Simulation summary

Within PBEsol ΔSCF on HSE06 geometries, a Zr atom (bonded to 1 F at 2.13 Å and 6 O at 2.13 to 2.34 Å; bonded to the added F; 1.6 Å into the orthorhombic Hf0.5Zr0.5O2 from the interface) at an O vacancy with added F (charge 0; spin moment 1 μB; 0.7 Å into the orthorhombic Hf0.5Zr0.5O2 from the interface) in a stack of orthorhombic Hf0.5Zr0.5O2(100) on amorphous SiO2 (remark: atoms' shifts narrowly missed their lab check; one small model of the interface; the alloy is an ordered stand-in; the mean of any spin-split line) is found to have a ΔEB(Zr 3d) relative to the mean defect-free o-Hf₀.₅Zr₀.₅O₂ line of -1.16 eV. Within PBEsol ΔSCF on HSE06 geometries, a Zr atom (bonded to 7 O at 2.01 to 2.60 Å; 3.0 Å from the defect's centre; 0.8 Å into the amorphous ZrO2 from the interface) at an O vacancy (charge 0; 2.8 Å into the amorphous ZrO2 from the interface) in a stack of all-amorphous ZrO₂-on-SiO₂ stack (remark: atoms' shifts narrowly missed their lab check; one small model of the interface; includes a wider rearrangement of the stack; atoms move off their sites) is found to have a Zr 3d core-electron binding energy shift (ΔCEBE), zeroed at the interior average of the amorphous ZrO₂ film without the defect of -1.43 eV, a Zr 3d initial-state shift with respect to the average binding energy in the interior of the amorphous ZrO₂ without the defect of -0.69 eV and a core-hole relaxation contribution to the Zr 3d chemical shift vs. the defect-free a-ZrO₂ interior average of -0.74 eV.